Computed values

Formula  Space group  Case  Theory  Anisotropic Eliashberg Tc with the r2SCAN functional (incl. SOC correction, if any) [K]
Tc4C  R-3m  spin-orbit: if heavy  anisotropic Eliashberg theory in r2SCAN  6.2
TcRuSi  I4mm  spin-orbit: if heavy  anisotropic Eliashberg theory in r2SCAN  7.3
ScNb2MoC3H  R3m  spin-orbit: if heavy  anisotropic Eliashberg theory in r2SCAN  18.8
ZrNbC  P4/nmm  spin-orbit: if heavy  anisotropic Eliashberg theory in r2SCAN  11.1
CoBe2  P-62m  spin-orbit: if heavy  anisotropic Eliashberg theory in r2SCAN  0.2
LiCu  R-3m  spin-orbit: if heavy  anisotropic Eliashberg theory in r2SCAN  0.4
Mo2AlSi3  P3_112  spin-orbit: if heavy  anisotropic Eliashberg theory in r2SCAN  0.0
LaB2C2  P4/mbm  spin-orbit: if heavy  anisotropic Eliashberg theory in r2SCAN  0.2
Ti2VC3  P6_3/mmc  spin-orbit: if heavy  anisotropic Eliashberg theory in r2SCAN  35.6
Ti2AlO  P6_3/mmc  spin-orbit: if heavy  anisotropic Eliashberg theory in r2SCAN  1.3
MgNbB4  Pmma  -  anisotropic Eliashberg theory in r2SCAN  0.0
PdBe2  I4/mmm  spin-orbit: if heavy  anisotropic Eliashberg theory in r2SCAN  2.9
CuBe4  I4/m  spin-orbit: if heavy  anisotropic Eliashberg theory in r2SCAN  1.6
Ca6Mg2O  Fm-3m  -  anisotropic Eliashberg theory in r2SCAN  0.0
AlTi2Nb2N5  I4/mmm  spin-orbit: if heavy  anisotropic Eliashberg theory in r2SCAN  17.0
Fe4RuSi5  Pmma  spin-orbit: if heavy  anisotropic Eliashberg theory in r2SCAN  0.0